formula; space group; case; method; remark; result; experimental value
Al₄As₂NP; P-42m; -; PET-OMat-S (machine-learned potential); -; elastic constant C44 64.90 GPa; -
AsFW; P-6m2; at the lattice parameters of WPF; PW91; -; density of states within about 0.2 eV of the Fermi level 0.861 states/eV per atom; -
MnTe; Fm-3m; -; SCAN; not the ground state; calculated band gap 0.00 eV; MnTe (NiAs type, P63/mmc): optical gap 1.3 eV (approximate value)
NbO₅Ta; Pm; -; HSE06@PBE; -; calculated smallest direct gap 4.255 eV; -
AlCu₂InSe₄; I-4; -; HSE06+D3(BJ); -; calculated smallest direct gap 1.466 eV; -
KCoO2; Cmme; +2% biaxial strain in the (110) plane; PET-OMat-S (machine-learned potential); -; "energy relative to the unstrained cell 4.981 meV/atom; mean in-plane stress, positive in tension 2.536 GPa"; -
W4Hf3Si5; Cm; -1.5% biaxial strain in the (001) plane; PBE; -; "longest distance from Hf to its first shell of neighbours 3.516 Å; strain normal to the (001) plane 1.203 %"; -
CuAu-ordered Ga2AsSb; P-4m2; -2.4% biaxial strain in the (001) plane; r2SCAN; -; lowest optical phonon at the zone centre (negative if imaginary) 64.79 cm⁻¹; -